Computed values

r2SCAN+U predicts that ZnMnAsO6 (space group P-31c) has a fractional change in magnetic moment per fractional change in volume of 0.54 and a bulk modulus −V(∂P/∂V) of 154 GPa.
DFT (r2SCAN) predicts that HfMn6Ga6 (space group Imm2) has a fractional change in magnetic moment per fractional change in volume of 1.11 and a bulk modulus −V(∂P/∂V) of 90.7 GPa.
r2SCAN+rVV10 predicts that Sr8As2P3 (space group Cmmm) has a fractional change in magnetic moment per fractional change in volume of 0.45 and a bulk modulus −V(∂P/∂V) of 38.7 GPa.
DFT (r2SCAN) predicts that La2MnRh3P4 (space group P-4m2) has a fractional change in magnetic moment per fractional change in volume of 0.70 and a bulk modulus −V(∂P/∂V) of 135 GPa.